PBE gives a thin (100)-oriented layer of WGeSi (about 8 Å thick, with Ta for the outermost Ge) an E_vac − E_F of 4.36 eV.

r²SCAN predicts that the (001) surface plane of monoclinic Ru₂Rh (C2/m) (12.3 Å film) has an E_vac − E_F of 4.92 eV.

LDA gives the (111) surface plane of β1-Ni₃Si (10.1 Å film) an E_vac − E_F of 5.08 eV.

PBEsol predicts that the (010) surface of HfPtSi (Pnma) (5.8 Å film) has an E_vac − E_F of 4.61 eV.

PW91 gives a thin (001)-oriented layer of ScAg₂ (about 14 Å thick, with Cu for the outermost Ag) an E_vac − E_F of 4.37 eV.

r²SCAN gives Bi substituting for V in a sheet of VS2 (1 in 12) an E_vac − E_F of 5.68 eV.

PBE predicts that the (110) surface plane of L10 FePt (P4/mmm) (7.6 Å film) has an E_vac − E_F of 4.93 eV.

PBEsol gives the (001) surface plane of Au (10.3 Å film) an E_vac − E_F of 5.17 eV. Experimentally, it has a work function of 5.47 eV (fcc, single crystal, (001) face).